DFT results

non-crystalline Si3N4 with NH2 and NH, rearranged, then with added HF at an areal density of 3.4 nm⁻², recoil ejection of Si from the surface, kick along the outward normal to the Si atom and not to its ligands, which has 3 Si-N and 1 Si-F bonds to the surface or its ligands and lies 2.02 Å below the highest atom, 1.16 nm² cell at 0 K, one trajectory after a recoil of 19.0 eV, the departing fragment being the kicked atoms with any ligands that hung on them, less any that have broken away; r2SCAN molecular dynamics (remark: a learned potential made the glass); greatest force pulling the departing fragment back 6.12 eV/Å; rise of the departing fragment at the greatest force 0.34 Å
Al3Ni5 [Cmmm], O at a vacancy of Ni near Ni on Al's site, replacing one 4j Al atom, with the a axis shorter than b; DFT (PBEsol) (remark: not checked against measurements; probably only metastable against splitting into two defects); formation energy relative to that of off-center O on Al's site, at the 4j Al site -0.71 eV
bare W(110), ordered monolayer of the carboxylic acid C7H6O2 (R-COOH → RCOO* + ½ H2, R = phenyl), 4.04 molecules per nm², 2 per cell; BEEF-vdW on rev-vdW-DF2 geometries (remark: this kind of calculation missed its lab check; such changes were mostly too negative; a carboxylate has bent over, and binds through its carbon too; a ring has leant over, and binds through its carbons); change in work function on coating -1.45 eV
alpha-Al2O3, tungsten interstitial, net magnetization 0 μB (q = 0), 1 μB (q = -1); r2SCAN meta-GGA (remark: a lower electronic state was found; one charge is never the lowest (negative U); such energies were too low in their lab check); vertical photoionization energy (electron release from charge -1) 3.60 eV; vertical emission energy if radiative (hole capture at charge -1) 3.55 eV